Calculated properties

[HSE06 on r2SCAN geometries] amorphous InGaZnO4 of low density (4.75 g/cm³), In atom (bonded to 6 O at 2.11 to 2.30 Å), defect-free, quenched sample 2 (remark: such values missed their lab check, which had only other elements; a learned potential made the glass): ¹¹⁵In quadrupolar coupling constant C_Q = 221 MHz